1. α-cristobalite SiO2 (space group P4_12_12, No. 92), under 1.5 GPa: HSE06+D4 calculated band-gap energy 7.56 eV; vs experimental value: SiO2 (phase not stated) at ambient pressure: band gap = 9.0 eV (indirect)
2. lithium indium oxide LiInO2 (space group P-6m2, No. 187): WC hole eff. mass (directional harmonic avg.) 1.516 m0
3. rubidium gallium oxide RbGaO2 (space group Fd-3m, No. 227): DFT (PBEsol) a-axis length 8.361 angstrom, D_calc 4.255 g/cm^3, average distance from each atom to its closest neighbor 2.224 angstrom, minimum distance from Rb to its nearest neighbors 3.466 angstrom, maximum first-shell Rb–neighbour separation r_max 3.620 angstrom
4. HfTaN2 (space group P-6m2), at 4 GPa: DFT (PBEsol) volume change -1.206 %
5. rubidium silver oxide RbAgO (space group P4/nmm, No. 129), at the lattice parameters of RbKO: revPBE+D3(BJ) (remark: doubtful) hole eff. mass (directional harmonic avg.) 3.068 m0
6. Pb6PAs3 (space group R-3m), +0.5% biaxial strain in the (0001) plane: DFT (PBEsol) relative change in the (0001) interplanar spacing -0.655 %
7. chromium tantalum carbide CrTaC2 (space group P4/mmm, No. 123): rSCAN volume per atom 10.3 Å³ per atom
8. tungsten chromium oxide W2CrO9 (space group Cmmm, No. 65): PET-MAD-S 1.6 (machine-learned potential) K0 170 GPa
9. γ-CuBr: DFT-LDA (remark: doubtful: the gap is so narrow that the bands may be inverted) electron effective mass 0.08 m0; vs experimental value: electron mass = 0.28 m_e (from exciton shifts and reduced mass 0.23, exciton band shift ratio)
10. corundum-type Ga2O3, +1% [0001] uniaxial strain: PET-OMAD-S (machine-learned potential) elastic strain energy 0.840 meV per atom, uniaxial stress (tension positive) 2.712 GPa
11. platinum silicide Pt7Si4 (space group Imm2, No. 44), under 4 GPa: r2SCAN meta-GGA N(E) within ~0.4 eV of EF 0.289 states/eV per atom
12. Sr2HfSnO6 (space group C2/m): DFT (PBE) ⟨d⟩ from the Hf site to its 6 NNs 2.080 angstrom
13. PtNiGeSi (space group Pm, No. 6), under biaxial strain of -1% in the (010) plane: MACE-MPA-0 (machine-learned potential) elastic strain energy 1.377 meV per atom, half-trace of the in-plane stress tensor (compression negative) -1.527 GPa
14. PtTe2 (space group P-3m1): optB88-vdW (remark: doubtful) average electron speed at the Fermi level 5.131 10⁵ m/s
15. iron nickel phosphide Fe3NiP4 (space group Cm, No. 8): r²SCAN+rVV10 (remark: doubtful) N(E) within ~0.2 eV of EF 0.339 states/eV per atom, spin polarization around the Fermi energy 0.85 %, max. atomic spin moment ms 1.470 Bohr magnetons
16. GeSiO4 (space group Cmmm), -1.5% biaxial strain in the (001) plane: DFT (PBE) (remark: without LO-TO splitting) highest-frequency Γ mode without LO–TO splitting 884 cm-1
17. L12 Pt3Mn, alternating spin-up and spin-down (111) planes: DFT (PBEsol) (remark: doubtful: it includes the strain energy of another functional's geometry) energy relative to the FM-initialized state 191.9 meV per Mn atom
18. Zr-Ir-Ag compound ZrIr4Ag (space group F-43m, No. 216): DFT (PBE) N(E) within ~0.2 eV of EF 1.085 states/eV per atom
19. hafnium zirconium titanium nitride Hf3ZrTi2N6 (space group P-1, No. 2), under biaxial strain of +1.6% in the (001) plane: PET-OMat-S (machine-learned potential) volume per atom 11.3 Å³ per atom
20. titanium niobium nitride Ti2NbN3 (space group P-3m1, No. 164), under biaxial strain of +1.6% in the (0001) plane: PET-OMat-S (machine-learned potential) elastic strain energy 5.473 meV per atom, half-trace of the in-plane stress tensor (compression negative) 5.315 GPa
21. cadmium manganese zinc selenide CdMn2ZnSe4 (space group Pm, No. 6), under biaxial strain of +1.5% in the (100) plane: DFT (PBE) max. atomic spin moment ms 4.112 Bohr magnetons, elastic strain energy 2.998 meV per atom, half-trace of the in-plane stress tensor (compression negative) 1.292 GPa
22. SnSi4C5 (space group I-4m2, No. 119): r2SCAN meta-GGA ΔHf -0.07 eV per atom
23. indium scandium aluminum nitride In2ScAlN4 (space group Cm, No. 8): GW (G₀W₀@PBEsol) calculated smallest direct gap 2.231 eV
24. Ni-Cu-Al compound NiCuAl (space group Cm, No. 8), -1.2% [001] uniaxial strain: MACE-MPA-0 (machine-learned potential) elastic strain energy 0.584 meV per atom, uniaxial stress (tension positive) -1.326 GPa
25. tungsten molybdenum sulfide WMo3S8, atomically thin sheet, uniaxial strain of +1.5% parallel to the shortest primitive vector: DFT (PBEsol) calculated band-gap energy 1.73 eV
26. indium aluminum phosphide InAlP2 (space group P3m1, No. 156), under biaxial strain of -1% in the (11-20) plane: DFT (PBEsol) volume per atom 22.5 Å³ per atom
27. cesium barium iodide CsBaI3 (space group Pnma, No. 62), uniaxial ε_[001] = -2.25%, ε⊥ = 0: r2SCAN meta-GGA hole eff. mass (directional harmonic avg.) 1.112 m0, elastic strain energy 1.184 meV per atom, uniaxial stress (tension positive) -0.294 GPa
28. Ge3C (space group C2/m, No. 12), under biaxial strain of +1% in the (010) plane: DFT-LDA N(E) within ~0.2 eV of EF 0.059 states/eV per atom
29. Gd3ReC7 (space group Cmcm): PBE+U max. atomic spin moment ms 6.880 Bohr magnetons
30. Fe-Co-Ni compound Fe3Co2Ni (space group P4/mmm, No. 123): EAM (force field) Voigt–Reuss–Hill shear modulus 58.99 GPa, aggregate Young's modulus Y (VRH) 158.2 GPa, second-order elastic constant C11 191.4 GPa, second-order elastic constant C12 153.6 GPa, second-order elastic constant C13 153.7 GPa, second-order elastic constant C33 191.7 GPa
31. BiSbS2 (space group P3m1, No. 156): vdW-DF-cx calculated band-gap energy 0.00 eV
32. Ti2CO2 (space group I-4m2, No. 119): DFT (PBEsol) volume per atom 12.6 Å³ per atom